Calculations on LiCo$_{2}$IO$_{6}$ (space group #146) (+0.75% equibiaxial strain in (10-10)) with GGA-PBEsol yield an energy relative to the unstrained cell of 0.621 meV/atom and a mean in-plane stress, positive in tension of 1.663 GPa.
With rev-vdW-DF2, we obtain for Sn2PtS6 (space group C2/m) (-0.5% biaxial strain in the (001) plane) an energy relative to the unstrained cell of 0.377 meV/atom and a mean in-plane stress, positive in tension of -0.431 GPa.
With MACE-MPA-0 (machine-learned potential), we obtain for Au$_{3}$TaTe$_{4}$ (space group #111) (+1% equibiaxial strain in (001)) (remark: doubtful: it relaxed to a cell whose proportions differ from the given one's by over 8%) an energy relative to the unstrained cell of 0.724 meV/atom and a mean in-plane stress, positive in tension of 0.370 GPa.
Calculations on SrHfO$_{3}$ (strontium hafnate) (space group #63) (+1% [100] uniaxial strain) with PET-OMAD-S (machine-learned potential) yield an energy relative to the unstrained cell of 0.522 meV/atom and a uniaxial stress, positive in tension of 0.798 GPa.